r2SCAN+rVV10 predicts that the reaction BCl3 → BCl2* + Cl* (dissociative adsorption) on bare monoclinic HfO2(-111) (1.31 nm² cell) (remark: charges from the smooth valence density) has a total atomic charge from Bader analysis of the atoms that came from the gas, at the TS of 0.08 e and an adsorbed-product Bader charge summed over the atoms from the gas of 0.11 e.

r2SCAN+rVV10 predicts that the reaction NH3 → NH2* + H* (dissociative adsorption) on bare wurtzite ZnO(10-10) (1.34 nm² cell) (remark: charges from the smooth valence density) has a total atomic charge from Bader analysis of the atoms that came from the gas, at the TS of 0.10 e and an adsorbed-product Bader charge summed over the atoms from the gas of 0.14 e.